bare, unpassivated (001) surface of the C54 polymorph of TiSi$_2$, Br atom (bonded to 2 Ti of the surface) of adsorbed atomic Br, coverage 0.64 per nm² | r2SCAN+rVV10 (remark: the thin slab distorts; the surface is metastable, as it has a lower form; includes a rearrangement of the slab; a bond of the surface opens) | shortest Br–Ti bond length to the surface 2.65 Å | length of the longest bond from bromine to surface titanium 2.77 Å | height h above the top non-H atom of the adsorbate-free slab 2.1 Å